## B20 NiSi (P2₁3)
PBEsol results
lattice constant a: 4.468 Å
density: 6.461 g/cm³
mean distance to the nearest neighbour: 2.342 Å
shortest distance between two atoms: 2.342 Å
expt.: NiSi (Pnma): density 5.99 g/cm³

## TaWSe₄ (P6̄m2), point defect S_{Se} (next to 3 W), 1 in 16
PBE+D3(BJ) results
density of states within about 0.4 eV of the Fermi level: 0.363 states/eV per atom

## Sn₂SSe₃ (P2/m), point defect Cl_{S}, 1 in 4
r2SCAN+D3(BJ) results
lattice constant a: 6.580 Å
lattice constant b: 3.809 Å
lattice constant c: 12.32 Å
mean distance from the doped site to its 3 nearest neighbours: 2.793 Å
change in volume per atom: 0.828 %

## FeAs2 (Pnnm), (010) surface, 18.0 Å film
PBE results
remark: doubtful
mean distance to the nearest neighbour: 2.343 Å
distance between the film's outermost nuclei: 16.79 Å
shortest distance between two atoms: 2.250 Å

## LaYAl₂O₆ (Imm2)
AM05 results
calculated widest gap near the Fermi level: 4.135 eV
calculated gap between filled and empty levels: 4.135 eV

## PbCd₄Se₅ (Imm2)
PBE results
formation energy: -0.56 eV/atom

## IrO₂, film, in (001) orientation,, about 10 Å thick, with Sn for the outermost Ir
PBEsol results
work function: 4.76 eV

## SnC (P6₃mc), neutral point defect Sn_{C} (site 1 of 3), 36-atom cell
HSE06@PBE results
remark: doubtful
calculated widest gap near the Fermi level: 0.923 eV

## TaNbAl₆ (C2/m), neutral point defect Vac_{Al} (next to 8 Al, 2 Nb and 2 Ta), 24-atom cell
PBEsol results
density of states within about 0.4 eV of the Fermi level: 0.360 states/eV per atom

## AuBi₂ (Fm3̄m), (111) surface plane, 8.2 Å film
PBE results
surface energy: 0.41 J/m2

## Ga₄AlP₂As₃ (I4̄m2), (100) surface plane, 3.9 Å film
LDA results
calculated smallest direct gap: 1.658 eV

## β-Si₃N₄
PBEsol+D3(BJ) results
calculated widest gap near the Fermi level: 4.176 eV
calculated gap between filled and empty levels: 4.176 eV
expt.: Si3N4 (amorphous): band gap 5.0 eV (stoichiometric)